First-principles data

r²SCAN+rVV10 predicts that C12H18Cl4N4Zn (P-1) has an average Bader volume of N of 15.2 Å^3, an average Bader volume of H of 5.4 Å^3, an average Bader volume of Zn of 12.3 Å^3, an average Bader volume of C of 9.8 Å^3 and an average Bader volume of Cl of 33.8 Å^3.
r²SCAN predicts that rhombohedral AlCu₂Pd₄La (R3̄m, rhombohedral) has a L* (CIELAB colour) of 79, a color coordinate a* of 2, a CIELAB yellow-blue coordinate b* of 6 and a chroma C* of 6.
r²SCAN+rVV10 gives triclinic C₁₅H₁₃NO₃ (P1̄, triclinic) a theoretical energy gap of 2.36 eV.
r²SCAN predicts that tetragonal AuRu₃Sc₄ (P4/mmm, tetragonal) has a ħω_p (intraband, unscreened) of 4.38 eV, a minimum principal-axis bare plasma energy ħω_p,min of 4.19 eV, a first (lowest) plasmon energy of 11.31 eV, a −ε_1/ε_2 at 633 nm of 0.25, a solar-weighted absorptance of an optically thick sample of 41 % and a T_vis of a 10 nm film of 36 %.
r²SCAN gives orthorhombic Pd₁₀CaBa (Pmmm, orthorhombic) a Ba 5p orbital occupancy per atom of 6.0, a barium 5p band centre (filled states only, Fermi level at zero) of -12.72 eV, a Pd 4d orbital occupancy per atom of 9.4 and a palladium 4d band centre (filled states only, Fermi level at zero) of -2.45 eV.
r²SCAN + SOC predicts that Sr3VN3 (Cmcm) has an energy separation of the spin-split valence bands of 0.00 meV, a spin-splitting parameter α of the valence band of 0.00 eV Å, a magnitude of the conduction-band spin splitting of 0.00 meV and a k-linear conduction-band spin-splitting coefficient of 0.00 eV Å.
r²SCAN gives hexagonal Zn₃Zr₅Mg (P6₃/mcm, hexagonal) a Zr 4d orbital occupancy per atom of 3.4, a zirconium 4d band centre (filled states only, Fermi level at zero) of -1.39 eV, a Zn 3d orbital occupancy per atom of 9.9 and a zinc 3d band centre (filled states only, Fermi level at zero) of -6.99 eV.
r²SCAN predicts that huntite-type TbAl₃B₄O₁₂ (remark: 4f levels left out) has a slope of E_g versus pressure of 12.8 meV/GPa, a theoretical hydrostatic deformation potential of the gap (dE_g/dlnV) of -2.51 eV, a theoretical V(∂E_g^dir/∂V) of -2.37 eV and a bulk modulus B of 197 GPa.
r²SCAN+U+rVV10 gives monoclinic VMnTlCl₆ (C2, monoclinic) a volume per atom of 27.1 Å3/atom.
r²SCAN+rVV10 predicts that Ba6Te3Se2S (C2/m) has a d_NN(Ba–S) of 3.27 Å, a d_NN(Ba–Se) of 3.32 Å and a d_NN(Ba–Te) of 3.45 Å.
r²SCAN predicts that the 193Ir Mössbauer effect in triclinic Ir₁₂Zr₄B₁₅ (P1̄, triclinic) has an average isomer shift relative to Ir metal of 0.16 mm/s.
r²SCAN gives tetragonal Al₄Cu₃Fe (P4/mmm, tetragonal) a d_NN(Fe–Al) of 2.45 Å and a d_NN(Cu–Al) of 2.55 Å.
HSE06 predicts that Sn3W(PO4)6 (R3) has a theoretical energy gap of 4.21 eV.
r²SCAN + SOC predicts that rhombohedral Ga₃Rh₄Mn (R3̄m, rhombohedral) has a magneto-crystalline anisotropy energy density K_MCA of -0.38 MJ/m³, a MCA energy of -0.26 meV per magnetic atom and a spin-only saturation magnetization μ₀M_s of 0.50 T.
r²SCAN+U gives triclinic NiBa₂Te₄O₁₀Cl₂ (P1̄, triclinic) a second-order elastic constant C44 of 21.3 GPa, a second-order elastic constant C55 of 29.7 GPa, a second-order elastic constant C66 of 23.1 GPa, a second-order elastic constant C14 of -4.5 GPa, a second-order elastic constant C15 of -15.6 GPa and a second-order elastic constant C16 of 11.1 GPa.
r²SCAN+rVV10 predicts that monoclinic Rb₃CmBr₆ (P2₁/c, monoclinic) has an average Bader charge of Rb of 0.85 e, a mean net atomic charge of curium from Bader analysis of 1.95 e and an average Bader charge of Br of -0.75 e.